DFT results

formula & symmetry & system & theory & remark & result \\
\hline
Hf$_4$Nb$_2$Al$_3$C$_3$ (hafnium niobium aluminum carbide) & C2/c, monoclinic & neutral aluminum interstitial (Al$_\text{i}$), 24-atom cell & HISS & - & DOS near E$_F$ (about ±0.4 eV) 0.264 states/eV per atom \\
Ta$_2$W$_2$SSe$_7$ & P3m1, trigonal & neutral tungsten vacancy (V$_\text{W}$) (next to 6 Se), 48-atom cell & r2SCAN+D3(BJ) & - & DOS near E$_F$ (about ±0.4 eV) 0.472 states/eV per atom \\
ε-Ti$_2$N & - & indium-for-titanium substitution (In$_\text{Ti}$), 1 in 16 & hybrid DFT (HSE06) & - & DOS near E$_F$ (about ±0.4 eV) 0.370 states/eV per atom \\
intermetallic ZrV$_2$Ga$_4$ & I4/mmm, tetragonal & hafnium-for-zirconium substitution (Hf$_\text{Zr}$), 1 in 4 & hybrid DFT (HSE06) & - & DOS near E$_F$ (about ±0.4 eV) 0.310 states/eV per atom \\
Zr$_5$Ge$_2$Sb & Fmmm, orthorhombic & neutral zirconium-on-germanium antisite (Zr$_\text{Ge}$), 32-atom cell & HSE12 & - & DOS near E$_F$ (about ±0.4 eV) 0.543 states/eV per atom \\
Sr2PtZn3Ge4 & P-4m2 & neutral Zn vacancy (5-fold site), 30-atom cell & DFT-LDA & - & DOS near E$_F$ (about ±0.4 eV) 0.386 states/eV per atom \\
Pt6PdNi8 & C2/m & neutral Ni-on-Pt antisite (site 1 of 2), 30-atom cell & HISS & doubtful: the cells may be in different spin or electronic states, so their differences needn't come from the stated change & DOS near E$_F$ (about ±0.4 eV) 0.280 states/eV per atom; spin polarisation near the Fermi level -22.33 %; total spin magnetic moment of the cell 22.68 μB; largest on-site spin moment 1.455 μB \\
Ta$_2$MoWS$_8$ (tantalum molybdenum tungsten sulfide) & Pmm2, orthorhombic & - & DFT-LDA & - & DOS near E$_F$ (about ±0.4 eV) 0.482 states/eV per atom; ΔH$_{mix}$ relative to TaMoS$_4$ (Pmma) and TaWS$_4$ (Pmma) 0.075 meV atom⁻¹ \\
MnCr2TeO8 & Cmmm & - & hybrid DFT (HSE06) & not the ground state & DOS near E$_F$ (about ±0.4 eV) 0.016 states/eV per atom; largest on-site spin moment 2.838 μB \\
Cr3Ru & P4/mmm & - & DFT (PBEsol) & - & DOS near E$_F$ (about ±0.4 eV) 1.099 states/eV per atom; spin polarisation near the Fermi level 12.72 %; largest on-site spin moment 0.618 μB \\
RuWO$_5$ (ruthenium tungsten oxide) & Pmma, orthorhombic & - & HSE03+SOC & - & DOS near E$_F$ (about ±0.4 eV) 0.203 states/eV per atom \\
TaRhP (tantalum rhodium phosphide) & Pnma, orthorhombic & arsenic-for-phosphorus substitution (As$_\text{P}$), 1 in 8 & HSEsol & - & DOS near E$_F$ (about ±0.4 eV) 0.372 states/eV per atom \\
intermetallic Mg$_2$ScZn & I4/mmm, tetragonal & lanthanum-for-scandium substitution (La$_\text{Sc}$), 1 in 10 & DFT (r2SCAN) & - & DOS near E$_F$ (about ±0.4 eV) 0.490 states/eV per atom \\
Zr2CoNiSb2 & I-42d & - & r2SCAN+rVV10 & - & DOS near E$_F$ (about ±0.4 eV) 0.448 states/eV per atom \\
CuAg$_3$Br$_2$Cl$_6$ & Cm, monoclinic & - & rev-vdW-DF2 & - & DOS near E$_F$ (about ±0.4 eV) 0.630 states/eV per atom \\
Zr2PdAl3 & R-3m & V substituting for Zr, 1 in 8 & hybrid DFT (HSE06) & - & DOS near E$_F$ (about ±0.4 eV) 0.470 states/eV per atom; spin polarisation near the Fermi level -6.06 %; total spin magnetic moment of the cell 3.589 μB; largest on-site spin moment 2.804 μB \\